* trigonal Li2PtBr6 [No. 162]: r²SCAN+D3(BJ) conduction-band effective mass 1.88 m_0
* monoclinic PbGe3O8 [No. 3]: SCAN conduction-band effective mass 0.17 m_0
* orthorhombic ordered RbMg0.5Zn0.5AuTe2 [No. 21]: mBJ conduction-band effective mass 0.38 m_0
* rhombohedral AlSiTe [No. 166]: EV93 conduction-band effective mass 0.47 m_0
* orthorhombic Li2LaSbO4 [No. 74]: r2SCAN meta-GGA conduction-band effective mass 0.29 m_0
* tetragonal ordered In0.8Al0.2P0.8As0.2 [No. 119]: optPBE-vdW conduction-band effective mass 0.07 m_0
* monoclinic Sn2Ge4Te3S3 [No. 6]: r2SCAN meta-GGA conduction-band effective mass 0.17 m_0
* Na6LaLuAs4 [C2/m]: DFT (PBEsol) (remark: doubtful) conduction-band effective mass 0.15 m_0
* monoclinic CuAg3Cd2Ge2S4Se4 [No. 5]: TASK conduction-band effective mass 0.17 m_0
* berndtite (SnS2) [No. 164], nanosheet, number of layers: 5: r²SCAN+rVV10 conduction-band effective mass 0.38 m_0
* monoclinic Tl3Sb2AsTe6 [No. 12]: r2SCAN meta-GGA conduction-band effective mass 0.11 m_0
* trigonal Na2ThAs2 [No. 164]: r2SCAN meta-GGA conduction-band effective mass 0.63 m_0
* orthorhombic ordered Cd0.75Hg0.25S [No. 38]: MS2 conduction-band effective mass 0.10 m_0
* CdI2-type SiS2 [P-3m1]: r²SCAN+D3(BJ) conduction-band effective mass 0.38 m_0
* monoclinic ordered MoS0.5SeTe0.5 [No. 8]: mTASK conduction-band effective mass 0.65 m_0
* monoclinic Y4Sc3GaC4O4 [No. 6]: r2SCAN meta-GGA conduction-band effective mass 0.49 m_0
* orthorhombic Y2ScN3 [No. 71]: MS-PBEl (remark: doubtful) conduction-band effective mass 0.20 m_0
* trigonal BiGaTeO6 [No. 149]: HSEsol+SOC conduction-band effective mass 0.58 m_0
* rhombohedral Cs2RbAg3As2 [No. 166]: r2SCAN meta-GGA conduction-band effective mass 0.46 m_0
* monoclinic Li2BaSiSTe3 [No. 8]: DFT (PBEsol) conduction-band effective mass 0.35 m_0
* tetragonal H4NI, nanosheet, 1-layer slab: r²SCAN+SOC conduction-band effective mass 0.53 m_0
* KIrS2 [R-3m]: mBEEF conduction-band effective mass 0.46 m_0
* Zr3Ti2S10 [C2/m]: DFT-LDA (remark: doubtful: the gap is so narrow that the bands may be inverted) conduction-band effective mass 0.82 m_0
* orthorhombic RbTlTaSBr5 [No. 44]: DFT (PBEsol) conduction-band effective mass 0.98 m_0
* monoclinic Al3BAsP3 [No. 8]: r2SCAN meta-GGA (remark: doubtful) conduction-band effective mass 0.37 m_0
* monoclinic ZrSi2O6 [No. 15]: r²SCAN+rVV10 (remark: doubtful) conduction-band effective mass 4.18 m_0
* rhombohedral CsK4CuBi2 [No. 166]: r2SCAN meta-GGA conduction-band effective mass 0.17 m_0
* monoclinic CsAuSe2S [No. 15]: DFT (PBEsol) conduction-band effective mass 0.36 m_0
* monoclinic Pb2HgS3 [No. 12]: SCAN+rVV10 conduction-band effective mass 0.20 m_0
* Na5PO4Te [P4/nmm]: HSE06 hybrid DFT conduction-band effective mass 0.37 m_0
* rhombohedral Sn2PtS6 [No. 148]: sX-LDA conduction-band effective mass 0.79 m_0
* monoclinic Rb2Ga2As2O [No. 12]: optB88-vdW conduction-band effective mass 0.26 m_0